Crystal  Symmetry  System  Method  Remark  Result
Fe$_{7}$Co  Im$\bar{3}$m, #229  -  GGA-PBE  -  lattice constant a 5.688 Å
MgCd$_{3}$Zn$_{4}$O$_{8}$  R$\bar{3}$m, #166  -  GGA-PBEsol  -  volume 11 Å³/atom
In$_{2}$Ga$_{2}$AlSb$_{5}$ (11$\bar{2}$0) surface  R3m, #160  thickness t = 4.5 Å  GGA-PBE  -  electron affinity 3.8 eV
Bi$_{3}$Te$_{2}$Se  P3m1, #156  neutral vacancy on the selenium sublattice (VSe) (site 2 of 2), 36-atom supercell, elemental reference states  optB88-vdW  doubtful: it includes the strain energy of another functional's geometry  formation energy 1.8 eV